[r2SCAN meta-GGA] modified H:Si(110), 1 ML H on top Si sites plus 1.6 H per nm², recoil ejection of SiH2 from the surface, kick along the outward normal to the group SiH2 as a whole, which has 2 Si-Si bonds to the surface and whose Si lies 1.30 Å below the highest atom, 1.25 nm² cell at 0 K (remark: on a coarse k-mesh that may miss the band edges): computed band gap of the slab (before the kick) = 2.14 eV